Crystal  Symmetry  System  Functional  Remark  Solution energy at the highest saddle point, relative to bulk Cr [eV]
hexagonal ZrB2  P6/mmm  Cr diffusing interstitially  DFT (r2SCAN)  not checked against measurements; may not be converged with the cell's size  10.84